DFT results

According to optB88-vdW//rev-vdW-DF2, the reaction Mo((CH3)3CN)2(N(CH3)2)2* → Mo(CH3C(CH2)(CH3)N)((CH3)3CN)(N(CH3)2)2* + H* on Mo(321) precovered with 1.8 (CH3)3CN per nm² (1.67 nm² cell) (remark: the same calculation in rev-vdW-DF2 missed its lab check on clean surfaces' barriers) has an energy of the transition state relative to the gas-phase reactant of -3.19 eV and an energy of the transition state less that on the clean surface, both relative to the gas of 0.86 eV.

According to optB88-vdW//rev-vdW-DF2, HI* → H* + I* on F-precovered Ir(111) (13.6 F/nm²) (surface cell area 1.03 nm²) (remark: the same calculation in rev-vdW-DF2 missed its lab check on clean surfaces' barriers; any barrier to entering the layer is left out) has an energy of the transition state relative to the gas-phase reactant of -1.35 eV.

At the r²SCAN+rVV10//rev-vdW-DF2 level, the reaction H2O* → OH* + H* on Ru(0001) precovered with 1.3 DMPD per nm² (1.59 nm² cell, dmpd: 2,4-dimethylpentadienyl) (remark: the same calculation in rev-vdW-DF2 missed its lab check on clean surfaces' barriers; any barrier to entering the layer is left out) shows an energy of the transition state relative to the gas-phase reactant of 0.02 eV.

At the RPBE//rev-vdW-DF2 level, the reaction RhCp(CO)2* → RhCp(CO)* + CO* on Rh(211) precovered with 7.9 O per nm² (surface cell area 1.78 nm²) (remark: the barrier may be too high, as the path starts above the reactants' lowest state; the layer rearranges into a higher form than its reference, and a lower one may exist) shows an energy of the transition state relative to the gas-phase reactant of 1.07 eV and an energy of the transition state less that on the clean surface, both relative to the gas of 3.52 eV.